Simulation summary

At the LDA (VWN) level, 3R-NbSe2 (R3m) shows an average Fermi velocity of 2.630 10⁵ m/s. At the SevenNet-l3i5 (machine-learned potential) level, Al1 O3 Sc1 (No. 161) shows a C44 of 95.64 GPa, a maximum zone-centre phonon frequency ω_max of the modelled cell of 682.6 1/cm, a VRH Poisson's ratio of 0.279, a polycrystalline longitudinal sound velocity of 8.885 km/s, a S-wave velocity of the polycrystalline material of 4.920 km/s and a θD from elastic constants of 756.3 K. In the lab, Al1 O3 Sc1 (perovskite, Pnma) shows a longitudinal speed of sound of 10.08 km/s (isotropic aggregate value) and a transverse speed of sound of 5.72 km/s (isotropic aggregate value). At the PBE+rVV10L level, the (010) surface of Ga2AlAs3 (Imm2) (18.1 Å film) (remark: doubtful: it includes the strain energy of another functional's geometry) shows a specific surface energy of 0.71 J/m2. According to BLYP, Li3 Sb1 (No. 71) has a calculated band gap Eg of 0.90 eV. Experiment gives Li3 Sb1 (α, Na3As type, P63/mmc) a band gap of 1.0 eV (thermal gap, approximate). According to PET-MAD-S 1.6 (machine-learned potential), C on the N site (site 2 of 4) in Mo7 N8 Ti1 (No. 156) (1 of 16 replaced) has a substitutional energy of 0.98 eV. At the r2SCAN meta-GGA level, As on the Se site (site 3 of 3) in ordered TaS0.5Se1.5 (No. 156) (1 of 12 replaced) (remark: doubtful: it includes the strain energy of another functional's geometry) shows a substitutional energy of 1.74 eV. According to DFT (PBE), the H1 P1 Sr2 (11-20) surface (No. 156) (film thickness 8.8 Å) has a calculated band gap Eg of 1.36 eV. According to LDA+U, a nanosheet of Cl2 Ni1 O8 (No. 148) (number of layers: 1) has a largest single-site spin moment (m_max) of 1.703 μ_B. According to DFT (PBEsol), the PdCoO2 delafossite (11-20) surface (film thickness 8.4 Å) has a net magnetic moment μ of 0.13 Bohr magnetons per atom. According to r2SCAN meta-GGA, the (11-20) surface of MgS2 (R-3m) (10.0 Å film) has a CBM depth below vacuum of 3.78 eV. At the r²SCAN+rVV10 level, a nanosheet of Mo3 Re1 S8 (No. 8) (2 monolayers) shows an electronic density of states near the Fermi level (within about 0.2 eV) of 0.348 states/eV per atom. At the DFT (PBE) level, the Br1 Cl2 Cs1 Cu1 (100) surface (No. 63) (film thickness 7.2 Å) shows a WF of 5.44 eV. At the HSEsol level, the ε-FeSi (001) surface (No. 198) (film thickness 4.5 Å) (remark: doubtful) shows a calculated band gap Eg of 0.78 eV. Experimentally, bulk FeSi (B20 (ε), P213) has a band gap of 0.05 eV. According to PET-MAD-S 1.6+D3(BJ) (machine-learned potential), ordered Cs0.5K0.5F (No. 123) has a C44 of 1.89 GPa, a VRH Poisson's ratio of 0.366, a polycrystalline longitudinal sound velocity of 3.123 km/s, a S-wave velocity of the polycrystalline material of 1.434 km/s and a θD from elastic constants of 168.7 K. According to DFT (PBE), the 2H-GaCuO2 (10-10) surface (No. 194) (film thickness 7.9 Å) has a CBM depth below vacuum of 4.51 eV. At the PET-OMAD-S (machine-learned potential) level, the Ag2 I1 In1 N2 (100) surface (No. 119) (film thickness 4.3 Å) shows a specific surface energy of 0.62 J/m2.